Simulation summary

[r2SCAN+SOC] TaNb₂Mo₁₃ (P4/mmm): calculated band gap = 0.00 eV
[HSEsol] ScAl3S4F4 (P3m1), on the lattice of Al3GaS4F4: calculated band gap = 4.66 eV
[r2SCAN meta-GGA] SnGe (C2/m), -1.6% biaxial strain in the (001) plane: calculated band gap = 0.00 eV
[HSE06 hybrid DFT] Hf₄TiSe₅Te₅ (P3m1), -1.5% uniaxial strain along [1-100]: calculated band gap = 0.00 eV
[HSE06 hybrid DFT] CdHgZn2S4 (I-42m): calculated band gap = 2.03 eV
[DD-r2SCANH] Sc₂O₃ (Pbca), +3.6% biaxial strain in the (100) plane: calculated band gap = 6.48 eV [experiment: unstrained Sc2O3 (cubic, Ia-3): band gap 6.0 eV]
[HSE06 hybrid DFT] Ni₃Ge (Fm3̄m): calculated band gap = 0.00 eV
[r2SCAN meta-GGA] Co₈Pt (I4/mmm), +0.5% uniaxial strain along [110]: calculated band gap = 0.00 eV
[DSH] BaSnO₃ (R3̄m): calculated band gap = 5.42 eV [experiment: BaSnO3 (cubic perovskite, Pm-3m): band gap 3.0 eV (indirect, approximate)]
[HSE06 hybrid DFT] TiV₂Cr (Fm3̄m): calculated band gap = 0.00 eV
[DFT (PBEsol)] Gd₂Mn₂O₇ (C2/m), on the lattice of Gd2Ti2O7: calculated band gap = 0.00 eV
[DFT (PBEsol)] LaPb (Pm3̄m), on the lattice of LaIn: calculated band gap = 0.00 eV